Computed values

A surface Ru atom (bonded to 6 Al and 4 Ru, and to Cl and Mo of the adsorbate; 0.3 Å above the adsorbate-free surface's top heavy atom) beside intact adsorbed MoO2Cl2 on RuAl(110) (clean surface) (coverage 1.00 per nm²) was studied in RPBE ΔSCF on r²SCAN+rVV10 geometries (remark: its lab check passed, but had no case like this; partly dissociated, with a bond stretched by over 18%; at best metastable, as a reacted form is lower), where its Ru 3d5/2 binding energy shift relative to the substrate peak equals 0.48 eV.